| Crystal | Symmetry | System | Theory | Remark | E_surf [J m⁻²] |
|---|---|---|---|---|---|
| ordered GeS0.4Se0.4Te0.2 | R3m | (11-20)-oriented surface, slab thickness = 3.9 Å | HSE12+SOC | doubtful: it includes the strain energy of another functional's geometry | 0.12 |